Computed values

Task: estimate the r²SCAN result for largely disordered CrHf on amorphous ZrO2 with 4.5 O/nm² between them (remark: a learned potential made the glass; this method failed its lab check).
Answer: effective work function (EWF) 3.532 eV

Q: What does r²SCAN give for a-ZrO2 covered by Mo3Al (remark: a learned potential made the glass; this method failed a lab check: effective work function on HfO₂)?
A: The effective work function (EWF) is 3.938 eV.